Computed values

With DFT (r2SCAN), we obtain for AgP3S6 [P2/c] a calculated density of 2.81 g/cm3, a decomposition energy (negative if stable) of 51 meV per atom and an atomisation energy per atom of 3.26 eV atom⁻¹.